Calculated properties

Formula; Space group; System; Theory; Result
TiVO4; P21/c; +1% biaxial strain in the (001) plane; LDA; "longest center-to-vertex distance in the O coordination polyhedron 1.960 Å; strain component in the direction normal to (001) -0.792 %"
GeSiO4; C2221; +2% uniaxial strain along [001]; GGA-PBEsol; "longest center-to-vertex distance in the O coordination polyhedron 1.742 Å; average lateral strain -0.078 %"